DFT results

Calculations on Sc2RhAs2 (space group P63/mmc) with r2SCAN yield an electron occupation of the 3d subshell per scandium atom of 1.8, a band center ε_3d − EF of occupied Sc states of -2.59 eV, an electron occupation of the 4d subshell per rhodium atom of 8.4, a band center ε_4d − EF of occupied Rh states of -3.00 eV, an electron occupation of the 4s subshell per arsenic atom of 1.6 and a band center ε_4s − EF of occupied As states of -11.62 eV.
With r2SCAN, we obtain for rhombohedral GaCu2Ba (space group R-3m) (remark: metallic, and in good metals electrons carry most of the heat) an electronic thermal conductivity LσT at room temperature (Wiedemann–Franz) of 33 W/m-K, a bulk-to-shear modulus ratio of 2.48, a longitudinal speed of sound of 3.73 km s⁻¹, a transverse speed of sound of 1.91 km s⁻¹, an average acoustic velocity of 2.14 km s⁻¹, a Debye temperature of 226 K and a minimum lattice contribution to the thermal conductivity of 0.53 W/m-K.
With HSE06, we obtain for Na2AgNdI6 (space group R3) (remark: 4f levels left out) a calculated minimum vertical gap between the valence and conduction bands of 4.09 eV, a calculated Eg^SOC of 3.66 eV and a calculated direct gap Eg,dir with spin-orbit coupling included of 3.82 eV.
With r2SCAN, we obtain for monoclinic GdSeO4Cl (space group C2/m) a ⟨V_Bader⟩(Gd) of 14.5 Å³, a ⟨V_Bader⟩(Se) of 8.2 Å³, a ⟨V_Bader⟩(Cl) of 29.2 Å³ and a ⟨V_Bader⟩(O) of 15.6 Å³.
Calculations on monoclinic ZnNa2AsH (space group P2_1/m) with HSE06 yield a calculated bandgap energy of 1.99 eV.
With r2SCAN, we obtain for orthorhombic In3Zn8Sr3 (space group Immm) a Drude plasma energy ħΩ_p of 4.26 eV, an rms Fermi velocity ⟨v_F²⟩^(1/2) of 6.14 ×10⁵ m/s, a λ × ρ0 of 18.0 ×10⁻¹⁶ Ω m², a minimum plasma frequency of 3.70 eV, a maximum plasma frequency of 5.07 eV and a resistivity–mean free path product along the best axis of 12.7 ×10⁻¹⁶ Ω m².
With r²SCAN+rVV10, we obtain for CuPd2Te6 (space group P-31m) a density of states at the Fermi energy of 0.54 per eV per atom.
With HSE06, we obtain for orthorhombic Ni2Tl3F7 (space group Cmmm) a calculated bandgap energy of 4.05 eV.
Calculations on tetragonal In2LaCa (space group I4/mmm) with r2SCAN (remark: metallic, and in good metals electrons carry most of the heat) yield a bulk-to-shear modulus ratio of 1.79, a longitudinal speed of sound of 3.77 km s⁻¹, a transverse speed of sound of 2.13 km s⁻¹, an average acoustic velocity of 2.37 km s⁻¹, a Debye temperature of 228 K and a minimum lattice contribution to the thermal conductivity of 0.47 W/m-K.
Calculations on AcOsAl4Si2 (space group P4/mmm) with r2SCAN yield an E_f of -0.50 eV/atom.
With r²SCAN+rVV10, we obtain for monoclinic La6As2P3Te (space group C2/m) a Te 5p PDOS at EF (states/eV/Te atom) of 0.044.
With r2SCAN, we obtain for hexagonal ordered Zr0.5Ti0.5As (space group P-6m2) a 400–700 nm absorption cross section per volume of a sphere in water in the small-particle limit of 15 μm²/μm³ and a 700–1350 nm absorption cross section per volume of a sphere in water in the small-particle limit of 5.7 μm²/μm³.